Computed values

cubic Zn$_3$MgSe$_4$ (space group P$\bar{4}$3m, No. 215), N$_{\mathrm{i}}$ defect, an ordered alloy
functional: r2SCAN with HSE06 band edges
remark: a lower state may be missing
ZPL energy for hole capture by the -1 charge state: 1.81 eV
d$_{FC}$ (hole capture, initial charge state -1): 0.96 eV
mean phonon energy E$_{ph}$ for capture of a hole by the -1 charge state: 25 meV
classical barrier for nonradiative hole capture in charge state -1: 0.19 eV
emission linewidth at room temperature for hole capture by the -1 charge state: 0.54 eV

rhombohedral AlLaO$_3$, Ta$_{\mathrm{i}}$ defect
functional: HSE06
remark: a lower state may be missing; the guest may have taken a host atom's site; an unsure finite-size correction; this method missed its lab check on levels
ZPL energy for hole capture by the +4 charge state: 3.26 eV
d$_{FC}$ (hole capture, initial charge state +4): 0.88 eV
mean phonon energy E$_{ph}$ for capture of a hole by the +4 charge state: 63 meV
Huang–Rhys factor (lower bound) for hole capture in the +4 charge state: 13.8
classical barrier for nonradiative hole capture in charge state +4: 1.62 eV
peak photon energy emitted if hole capture by the +4 charge state is radiative: 2.38 eV